First-principles data

According to r²SCAN, the recoil ejection of HfCl from the surface of initially bare monoclinic HfO2(-111), then modified (added HCl: 3.1 per nm²) (kick along the outward normal to the group HfCl as a whole, which has 5 Hf-O bonds to the surface and whose Hf lies 2.47 Å below the highest atom, 1.31 nm² cell at 0 K) has a mean length of its Hf-O bonds to the surface before the kick of 2.08 angstrom, an initial Hf-Cl bond length within the group of 2.50 angstrom, a net charge of the group from Bader analysis before the impulse of 1.88 e, a QTAIM charge of the kicked Hf atom prior to the kick of 2.57 e and an average Bader charge on the bonded O neighbours prior to recoil of -1.30 e.